Calculated properties

gaseous OsO2⁺, doublet, cation of: osmium dioxide; B2GP-PLYP-D3(BJ)//ωB97X-D3(BJ); electronic energy of the quartet relative to the doublet: 0.17 eV
bare TiN(100), WCl5 adsorbed on a full inhibitor layer of butanethiol (bound by BuSH → C4H9S* + ½ H2; 5.6 per nm²), 1.78 nm² cell; transition-state theory on rev-vdW-DF2//r²SCAN+rVV10 (remark: not checked against measurements; the reference layer relaxed to a lower form; with estimated vibrations); log10 of the rate constant of molecular desorption in s⁻¹ (250 °C): 12.9
peroxo species hosting self-trapped holes (charge state +2) in reduced-density a-InGaZnO4 (4.75 g/cm³), on atoms at most a few Å from an O site at the VB maximum, starting bond distances to Zn/Zn/In = 1.91/1.98/2.06 Å; DFT-HSE06 (remark: a learned potential made the glass; not checked against measurements, and a related check on crystals missed; one site in one model); transition level below conduction band (+2/0): 1.99 eV; transition level above valence band (+2/0): 0.73 eV
heavily doped Ge (Fd-3m) with Sn substituting for 1.85% of the host atoms (8.1×10²⁰ cm⁻³), neutral dopants in a periodic supercell, undoped r2SCAN lattice parameters; DFT-r2SCAN; mean linear lattice strain if the cell were freed: 0.303 %; linear lattice strain per dopant density: 3.75 Å³
the reactant complex of the gas-phase ligand exchange TaF5 + Zn(C2H5)2 → Ta(C2H5)F4 + Zn(C2H5)F, singlet; ωB97X-D3(BJ); entropy at 298 K and 1 bar relative to the separated reactants: -178.4 J/(mol K); Ta-C distance (additional bond between the two reactants): 2.82 Å; Ta-C Mayer bond order (additional bond between the two reactants): 0.21; total Hirshfeld charge on the first reactant's atoms: -0.06 e
gaseous ZnCl(NC4H8), name: chloro(pyrrolidino)zinc; ωB97M-V//ωB97X-D3(BJ); Zn 4s share of the extra electron's orbital in the relaxed anion: 52 %; Cl 3p share of the extra electron's orbital in the relaxed anion: 9 %; N 2p share of the extra electron's orbital in the relaxed anion: 8 %; share of the extra electron's orbital in the relaxed anion that lies outside the free atoms' occupied shells: 23 %; root-mean-square radius of the extra electron's orbital in the relaxed anion: 2.1 Å
initially bare (111)-oriented bixbyite In2O3 after a surface uptake of 2.3 × 10¹⁴ H atoms/cm², surface unit cell of 1.78 nm²; r²SCAN+rVV10 (remark: electrons probably enter the slab's conduction band, so it's sensitive to the cell and method); mean Bader charge before the modification (surface In bonded to 1 H of the added atoms): 1.89 e; mean Bader charge after the modification (surface In bonded to 1 H of the added atoms): 1.73 e; mean length of the intact back bonds to O before the modification (surface In bonded to 1 H of the added atoms): 2.144 Å; mean length of the intact back bonds to O after the modification (surface In bonded to 1 H of the added atoms): 2.275 Å
polar orthorhombic (space group No. 29) Hf0.5Zr0.5O2 co-substituted with Gd (12.5% of cation sites) and Ce (6.25% of cation sites) plus compensating O-site vacancies (3.12% of O sites), 0 GPa, Hf13Zr13Gd4Ce2O62 quasirandom supercell, single configuration; r²SCAN+rVV10 (remark: not checked against measurements; the polar phase is strongly distorted; a more distorted form of the stress-free polar phase is lower); lattice constant a: 5.247 Å; lattice constant b: 5.136 Å; lattice constant c: 5.152 Å
an extra Mo atom in amorphous Si4O5N2, charge +1, mean over cells; DFT-r2SCAN (remark: not checked against measurements; a learned potential made the glass; a saddle is unconfirmed; an electronic state is unsure); barrier to migrate 10 Å from its lowest site: 2.45 eV
AbA AbA-stacked MoSe2 bilayer at 0° twist, biaxially strained by +2%, stacking written from the bottom layer up, anion sites capitalized; optB86b-vdW (remark: not checked against measurements; sensitive to the choice of valence shells); energy relative to AbA BcB stacking: 81.42 meV per unit cell; interlayer spacing between the facing atomic planes: 3.783 Å
a Si dangling bond (backed by two Ge and one O) near the interface of HfO2/SiO2 on Si0.75Ge0.25(001) strained to Si, 0.4 Å into the Si0.75Ge0.25 from interface 4, the lower (001) face of Si0.75Ge0.25 against SiO2, total charge +1, reaction: Si-H + H on an anion → bare Si + H2; DFT-HSE06 (remark: one path at one site in one model; the reactants have a lower arrangement; this method missed its lab check); forward barrier: 0.88 eV; reaction energy (final less initial state): 0.30 eV
second transition state in the aqueous cleavage of the Hf-N bond of Hf(OH)3-NH2 (a cluster model of the oxidised surface of a nitride of Hf) by HCl, 3 further explicit waters, etchant at 1 mol/L, its parts already together, a path on which the metal first binds the new group; at this point: Hf-N breaks and H transfer; B3LYP-D4/C-PCM; Hf-N distance (bond to the leaving group): 3.179 Å; magnitude of the imaginary frequency: 146 cm-1
orthorhombic CaSi (calcium monosilicide) [Cmcm], Si interstitial, in an interstitial hole (non-split), lowest formation energy among the sites found; DFT-r2SCAN; relaxation volume (96-site supercell): 29.0 Å³
one K atom on substrate-free monolayer 1H-WSe2 with an isolated O_Se point defect in the top Se sublayer, adsorbed state reached from the upper face, periodic substrate layer of 81 atoms; HSE06+rVV10 on r²SCAN+rVV10 geometries (remark: the spin state depends on the k-mesh); highest filled level relative to the vacuum (on the atom's side): -3.19 eV; lowest empty level relative to the vacuum (on the atom's side): -2.94 eV
hydroxylated monoclinic ZrO2(-111), with 4.5 bridging OH per nm², reaction C5H7O2* + H2O → Hacac + OH* at a full inhibitor layer of acetylacetone (enol) (bound by Hacac + OH* → C5H7O2* + H2O; 3.0 per nm²), 1.33 nm² cell; rev-vdW-DF2//r²SCAN+rVV10 (remark: r2SCAN+rVV10 missed its lab check on layers' densities and losses); activation barrier (from the adsorbed state): 1.43 eV; transition-state energy (relative to the separated reactants): 0.70 eV; reaction energy (from the separated reactants to the separated products): 0.74 eV
a-Si3N4 with an areal density of 4.3 per nm² for NH2 and 4.3 per nm² for NH, reaction [C5H7O2]* + Hf(MeCp)2Me2 → Me* + [C5H7O2]Hf(MeCp)2Me (Hf(MeCp)2Me2 = dimethylbis(methylcyclopentadienyl)hafnium) at a full inhibitor layer of acetylacetone (enol) (bound by Hacac + NH2* → C5H7O2* + NH3; 3.4 per nm²), A = 1.16 nm², P = 10 Pa; transition-state theory on optB88-vdW//r²SCAN+rVV10 (remark: not checked against measurements; from a constrained structure, not a true saddle; its edge-sharing tetrahedra may be unusually reactive; one patch of a glass that a learned potential made; the final products' energy is unknown; the slab has a lower form; with estimated vibrations); log10 of the net rate per site in s⁻¹, ignoring competing reactions (150 °C): -44.3; log10 of the net rate per site in s⁻¹, ignoring competing reactions (250 °C): -36.5; log10 of the net rate per site in s⁻¹, ignoring competing reactions (350 °C): -31.1
4H-carborundum, Ti interstitial, 4H polytype, charge +2, spin 1, about C3v symmetry, nucleus: Si with 4 C at 1.88 Å, 3.95 Å from the atom with the most spin, mean of 3 alike; PBEsol on HSE06 geometries (remark: the isotropic part lacks core polarization); isotropic ²⁹Si hyperfine coupling a: 2.98 MHz; axial ²⁹Si hyperfine coupling b (A∥ = a + 2b): 0.16 MHz
solution-phase equilibrium [Cu(C2H4NO2)(H2O)4]⁺ ⇄ [Cu(C2H4NO2)(OH)(H2O)2] + H⁺ + H2O (solvent: water), ligand, in any protonation state: glycinate; LC-ωPBE-D3(BJ)/SMD//B3LYP-D4 with no outer waters and a literature proton hydration energy (remark: the same calculation in ωB97M-V/SMD missed its lab check; the method's mean absolute error on like measurements is 4.1 log units); pKa at 25 °C: 7.3
gas-phase reaction Si(CH3)3(N(CH3)2) + cyclo[NHSiH2NHSiH2] → Si(CH3)3(cyclo[NSiH2NHSiH2]) + HN(CH3)2, second reactant: a molecular model of a silazane ring of two Si; surface modeled: silicon nitride; CCSD(T)//ωB97X-D3(BJ) (remark: not checked against measurements; a structure keeps a stray imaginary mode); reaction enthalpy at 298 K: -28.3 kJ/mol
Si (elemental silicon), substitutional Cl, ground-state configuration in each charge state; DFT-HSE06 (remark: the spin is unsure); lowest principal value of the elastic dipole (positive if it expands the crystal) (charge +1, Fermi level at the valence band top): 2.5 eV; middle principal value of the elastic dipole (positive if it expands the crystal) (charge +1, Fermi level at the valence band top): 7.5 eV; highest principal value of the elastic dipole (positive if it expands the crystal) (charge +1, Fermi level at the valence band top): 9.8 eV
α-AlF3(01-12), 5c site, reaction Al* + F* + SiBr4(g) → AlBr* + SiFBr3(g) at a top Al atom (originally bonded to 5 F), surface unit cell of 1.92 nm²; RPBE//r²SCAN+rVV10 (remark: not checked against measurements; a state may be metastable); reaction energy of the ligand's uptake: 0.78 eV
gaseous CaCl2, name: calcium dichloride; binary-encounter-Bethe (BEB) theory on Hartree-Fock orbitals with an ωB97M-V threshold (remark: not checked against measurements); electron-impact ionization rate coefficient (Maxwellian electrons, kT = 2 eV): 3.2e-16 m³/s; electron-impact ionization rate coefficient (Maxwellian electrons, kT = 3 eV): 2.8e-15 m³/s; electron-impact ionization rate coefficient (Maxwellian electrons, kT = 5 eV): 1.8e-14 m³/s; electron-impact ionization rate coefficient (Maxwellian electrons, kT = 10 eV): 8.4e-14 m³/s
Hf-substituted wurtzite AlN (cation-site fraction 12.5%) with compensating cation vacancies (cation-site fraction 4.17%), 0 GPa, one Al40Hf6N48 quasirandom supercell, lowest of the unconstrained ferroelectric switching paths found, 48 formula units; DFT-PBEsol (remark: not checked against measurements); switching barrier: 67.6 meV per formula unit
OH⁻-induced Ge–Ge cleavage of Ge(GeH3)3-GeH3 in water (cluster model for Ge), 3 additional explicit water molecules, 1 M etchant, direct pathway without adduct formation; LC-ωPBE-D3(BJ)/SMD//B3LYP-D4 (remark: this method missed its lab check; the change with temperature is unreliable; ωB97M-V's barriers for Ge and SiGe are far above those from measured etch rates); log10 of the Eyring rate per bond in s⁻¹ (80 °C, 1 mol/L of etchant): -8.2
isolated neutral Ga–Cd diatomic system, different orbitals for different spins, lowest state found; scalar-relativistic r²SCAN; net number of unpaired spins (0.7 Å apart): 1; net number of unpaired spins (0.8 Å apart): 1; net number of unpaired spins (0.9 Å apart): 1; net number of unpaired spins (1 Å apart): 3; net number of unpaired spins (1.1 Å apart): 3; net number of unpaired spins (1.2 Å apart): 3
short-circuited capacitor of tetragonal P4mm PbTiO3(001) with VN(001) electrodes, 17 cation planes thick, ending in PbO, rock-salt VN strained to fit the film, abrupt single-domain model, planes counted from the interface that the polarization points away from; r²SCAN+rVV10 (remark: not checked against measurements; the electrode is strained by up to 5.3%); density of states at the Fermi level in cation plane 7: 0.0015 per eV per cation; density of states at the Fermi level in cation plane 8: 0.13 per eV per cation; density of states at the Fermi level in cation plane 9: 0.0013 per eV per cation; density of states at the Fermi level in cation plane 10: 0.12 per eV per cation; density of states at the Fermi level in cation plane 11: 0.0017 per eV per cation; density of states at the Fermi level in cation plane 12: 0.16 per eV per cation
C2H4(a) → 2 CH2(a) over the Al/Sc-terminated Al3Sc(111) facet; RPBE//rev-vdW-DF2 (remark: not checked against measurements); reaction energy (each species adsorbed separately): -0.46 eV
amorphous HfO2 with 6.7 OH per nm², C atom (in CO2; bonded to 2 O, and to O of the surface) of reacted CO2 (turned into CHO3 (with OH from the slab, on Hf)), coverage 0.84 per nm²; PBEsol ΔSCF on r²SCAN+rVV10 geometries (remark: its lab check passed, but had no case like this; one small patch, and a learned potential made the glass; other products may be lower; less sure, as electrons probably drifted into a level that the hole pulls down); core-level C 1s binding energy (from the vacuum level of the adsorbate-free surface, calibrated to one measured line): 293.92 eV
interstitial O in amorphous In-Ga-Zn-O with an In:Ga:Zn atomic ratio of 4:1:1, at a site where it rests at charge 0 as a peroxide ion, with O bonded to Ga at 1.94 Å, Zn at 2.11 Å, In at 2.47 Å, and O bonded to In at 2.25 Å, In at 2.29 Å, Fermi level at the conduction band minimum, against ½O2; DFT-r2SCAN (remark: a learned potential made the glass; not checked against measurements, and a related check on crystals missed; a single hole may be bound too weakly; one site in one model); formation energy (charge -1): 0.05 eV
amorphous indium-gallium oxide (1:1 In:Ga), In atom (bonded to 5 O and 1 H; to 6 O without the defect; 2.26 Å from the defect) at an O vacancy holding two H (charge +2; as one H on metal and a hydroxyl; the missing O was bonded to 2 In and 1 Ga; nearest metals Ga at 1.9 Å, In at 2.3 Å, In at 2.3 Å, Ga at 3.6 Å and In at 3.7 Å); DFT-r2SCAN (remark: not checked against measurements; a learned potential made the glass; without the cell's charged background, about 0.2 eV higher per unit of positive charge; with the core hole its sign may differ); initial-state In 1s binding-energy shift (relative to its element's mean in the defect-free film): 0.41 eV; initial-state In 1s binding-energy shift (relative to the same atom without the defect): 0.91 eV
ordinary Hf–O bond in the vicinity of the interface of amorphous HfO2 on amorphous SiO2, 2.1 Å into the amorphous HfO2 from interface 1, total charge 0, reaction: among the atoms of Hf-O + H2O, a step that breaks Hf-O, Hf-O, Hf-O and O-H and forms Hf-O, Hf-O, Hf-O, Hf-O, Hf-O and O-H; DFT-r2SCAN (remark: one path at one site in one model; a more direct path may be much lower; not checked against measurements); energy of the transition state relative to the neutral site alone and H2O in the gas: 1.83 eV
aqueous cleavage of the Si-O bond of Si(OH)2-O in the ring Si(OH)2O(SiH2O)2 (a cluster model of strained SiO2) by F⁻, 3 additional explicit H₂O, etchant at 1 mol L⁻¹, associative reaction path; ωB97M-V/SMD//B3LYP-D4 (remark: this method missed its lab check; the change with temperature is unreliable); Gibbs energy barrier at 80 °C (largest rise from the reactants or any minimum reached first): 55.6 kJ/mol; log10 of the Eyring rate per bond in s⁻¹ (80 °C, 1 mol/L of etchant): 4.7